With HSE06, we obtain for RbTl(SeO4)2 (space group P321) a theoretical least direct gap of 3.62 eV. With HSE06, we obtain for TlAlO2 (space group I-42d) a theoretical least direct gap of 3.71 eV, a density of 7.15 g/cm³ and an energy above competing phases of 15 meV/atom. With HSE06, we obtain for the lithium strontium silver arsenide LiSr2AgAs2 (space group P-6m2) a theoretical least direct gap of 1.01 eV. With r2SCAN, we obtain for Ga2GeO5 (space group C2/m) a theoretical least direct gap of 3.48 eV. With HSE06, we obtain for the yttrium titanium niobium oxide YTiNbO6 (space group P21/c) a theoretical least direct gap of 4.43 eV. With HSE06, we obtain for the potassium zinc antimonide KZnSb (space group P-6m2) a theoretical least direct gap of 1.40 eV. Calculations on Cd2SnBr6 (space group P-31m) with r2SCAN yield a theoretical least direct gap of 2.55 eV. Calculations on beryllium titanate (BeTiO3) (space group R-3c) with HSE06 yield a theoretical least direct gap of 4.17 eV, a density of 3.89 g/cm³ and an energy above competing phases of 156 meV/atom.